gaseous NHEt, name: ethylaminyl radical by ωB97X-D3(BJ) → CH3 group charge (Hirshfeld) 0.01 e, CH2 group charge (Hirshfeld) 0.06 e, NH group charge (Hirshfeld) -0.07 e, Hirshfeld group spin population ρ_spin(CH3) 0.01, Hirshfeld group spin population ρ_spin(CH2) 0.14, Hirshfeld group spin population ρ_spin(NH) 0.85
gaseous OCH3, name: methoxy radical by ωB97X-D3(BJ) → CH3 group charge (Hirshfeld) 0.14 e, net Hirshfeld charge on the O atom -0.14 e, Hirshfeld group spin population ρ_spin(CH3) 0.17, Hirshfeld spin on O 0.83